compound & method & maximum on-site magnetic moment [Bohr magnetons] & saturation magnetization [T] & energy advantage of parallel spin alignment over the best alternative arrangement [meV per magnetic atom] & experiment \\
\hline
antifluorite dipotassium hexachlororhenate & PBE & 1.76 & 0.00 & -17 & ordered moment = 2.6 μB (for Re, 4.2 K) \\